Bi4Ge0.2Sn0.8Te7 (P-3m1), random alloy by r2SCAN+rVV10 → volume per atom 34.3 Å3/atom
monoclinic Cu₂HfTe₂Se (C2/m) by r²SCAN → volume per atom 23.9 Å3/atom
MoIr0.733Rh0.267 (Pmma), random alloy by r²SCAN → volume per atom 14.7 Å3/atom
triclinic C₂₀H₁₀BF₂N₃S₄ (P1̄) by r2SCAN+rVV10 → volume per atom 11.6 Å3/atom
rhombohedral BaSn₂As₂ (R3̄m) by r2SCAN+rVV10 → volume per atom 29.2 Å3/atom
Mn₀.₇₅Mg₀.₂₅Se (F4̄3m), random solid solution by r2SCAN+rVV10 → volume per atom 25.0 Å3/atom
Co₀.₁₃₃Al₀.₈₆₇P (F4̄3m), random solid solution by r²SCAN (remark: Its Co was calculated without spin, though such an ion may have a moment. In our three tests the state with spin was the lower, so these values may be a wrong state's) → volume per atom 19.8 Å3/atom
Sb₂S₁.₈₇₅Se₁.₁₂₅ (Pnma), random solid solution by r2SCAN+rVV10 → volume per atom 26.0 Å3/atom